Calculated properties

ordered Hf0.5Zr0.5O2 in Pc, no. 7, Sr_Hf-Sr_Hf, polar orthorhombic phase, Hf and Zr in alternate (001) planes, charge -2, atom: Sr with 8 O at 2.23 to 2.73 Å, part of the defect | r²SCAN | Sr Bader charge q (ground state): 1.57 e